First-principles data

When a polar o-phase (Pca21) Hf0.5Zr0.5O2 (111) layer between two grounded Ir (111) contacts (6 cation planes thick, ordered alloy, fcc Ir strained to fit the film, abrupt single-domain model, polarization counted from cubic fluorite, with 1/2 O added and 1/2 H added for each outermost cation at its top interface) is calculated with TASK on r2SCAN+rVV10 geometries (remark: not checked against measurements), the ΦBn(P↑) − ΦBn(P↓), averaged over both interfaces is 0.14 eV.